DFT results

Within DFT-r2SCAN, a Ga atom (bonded to 4 O; 3.63 Å from the defect) at an O vacancy (charge +2; the missing O was bonded to 2 In and 2 Ga; nearest metals In at 2.1 Å, Ga at 2.4 Å, Ga at 2.5 Å, In at 2.5 Å and Ga at 3.6 Å) in amorphous indium gallium oxide with an atomic In:Ga ratio of 1:2 (remark: such values missed their lab check; a learned potential made the glass) is found to have a ⁷¹Ga C_Q of -9.3 MHz and a quadrupolar asymmetry of 0.87.
LiRhIn$_2$ (space group Fm$\bar{3}$m, cubic) was studied in TASK (remark: not checked against measurements), where its ρ₀λ product (constant mean free path approximation) equals 9.46 ×10⁻¹⁶ Ω m².
Within RPBE, Cu(100) surface alloy with 25 at.% Pd in the outermost layer (remark: the added element's arrangement is assumed) is found to have a vacuum work function of 4.49 eV.
A Hg substitutional on Si (Hg$_{Si}$) in α-quartz silicon(IV) oxide (charge -2) was studied in DFT-r2SCAN, where its mean Bader charge on 2 O atoms at 2.1 Å from the defect centre equals -1.42 e, its mean Bader charge on 2 O atoms at 2.2 Å from the defect centre equals -1.47 e, its Bader charge of one Si atom 3.1 Å from the defect center equals 3.20 e, its mean Bader charge on 2 Si atoms at 3.2 Å from the defect centre equals 3.19 e, its Bader charge of one O atom 3.3 Å from the defect center equals -1.62 e and its mean Bader charge on 3 O atoms at 3.4 Å from the defect centre equals -1.62 e.
Within RPBE//rev-vdW-DF2, the elementary step Mo(NH$_3$)Br$_3$* → Mo(NH$_2$)Br$_3$* + H* on β-Mo$_2$N(001) (Mo/N termination) (remark: the barrier may be far too high, as the path may not begin at the reactant's lowest pose) is found to have a reaction barrier measured from the adsorbed reactant of 0.86 eV.
One HF molecule in hydrogenated a-SiC containing 42 atom % H (Si$_{40}$C$_{44}$H$_{60}$ supercell) (at one cell's bottleneck, centred 1.13 Å from the nearest atom of the undisturbed glass, closest contact H to H 1.68 Å) was studied in r2SCAN on r2SCAN+rVV10 geometries (remark: not checked against measurements; the glass is a bond-switching model), where its E$_{TS}$ − E$_{gas}$ for permeation (TS: highest point of the easiest path through the glass, gas: free-gas reference state) equals 0.83 eV and its overall diffusion barrier along the optimal minimum-energy path (MEP) through the glass, referenced to the lowest-energy site equals 1.18 eV.
Within r2SCAN on r2SCAN+rVV10 geometries, a surface Ga atom (bonded to H and 3 O; 1.9 Å below the adsorbate-free surface's top heavy atom) beside reacted SiH3(NMe2) (split into C2H8NSi (on O and Zn) and H (on Ga)) on clean surface of InGaZnO$_4$ in the amorphous phase (coverage 0.86 per nm²) (remark: one small patch, and a learned potential made the glass; other products may be lower) is found to have a Q$_{Bader}$ of Ga (ground state) of 1.59 e and a Bader charge on core-ionised Ga, counting the hole's positive charge of 1.97 e.
Within r2SCAN-D4/SMD//B3LYP-D4, the rupture of the silicon-silicon dimer bond of Si(OH)-Si by the aqueous HF$_2$⁻ anion in a model silicon cluster (a nine-atom cage taken from Si(100) and passivated with hydrogen) (3 further explicit waters, etchant at 1 mol/L, associative path) (remark: this method missed its lab check; the change with temperature is unreliable) is found to have a common logarithm of the transition-state theory (TST) rate per bond per second in 1 molar etchant at 80 °C of 4.9.
TaPd2 (space group Immm) (r2SCAN structure, axes a < b < c) was studied in LAK, where its a-axis ρ₀λ figure of merit in the constant-mean-free-path approximation equals 7.30 ×10⁻¹⁶ Ω m², its ρ₀λ product along b (constant mean free path approximation) equals 8.23 ×10⁻¹⁶ Ω m², its resistivity–mean free path product for transport along c, constant-λ approximation equals 19.2 ×10⁻¹⁶ Ω m² and its ρλ product (constant mean free path, from the direction-averaged conductivity) equals 9.65 ×10⁻¹⁶ Ω m².
Within DFT-r2SCAN, an O atom (bonded to 2 Ga and 1 Zn; 3.06 Å from the defect) at an O vacancy holding one H (charge -1; as H on metal; the missing O was bonded to 1 Ga and 3 Zn; nearest metals Ga at 1.5 Å, Zn at 1.7 Å, Zn at 1.8 Å, Zn at 2.0 Å and Ga at 3.3 Å) in amorphous Ga-Zn oxide (Ga:Zn = 1:1) (remark: such values missed their lab check; a learned potential made the glass; metals trap two of the electrons, and in HSE06 such forms are almost never as stable as charge +1) is found to have a ¹⁷O quadrupole coupling constant (C_Q) of 5.18 MHz and a quadrupolar asymmetry of 0.86.
ReF$_4$⁻ formation by electron attachment to gas-phase ReOF$_4$ with loss of a neutral oxygen atom was studied in B2GP-PLYP-D3(BJ)//ωB97X-D3(BJ) (remark: not checked against measurements; a ground state's spin is unsure), where its thermochemical onset at 0 K equals 3.43 eV.
Within r2SCAN-D4//ωB97X-D3(BJ), the gas-phase dissociation Cu(acac)(PH3) → Cu(acac) + PH3 (acac: acetylacetonato) (remark: not checked against measurements) is found to have a bond dissociation energy (BDE) at 0 K of 1.67 eV.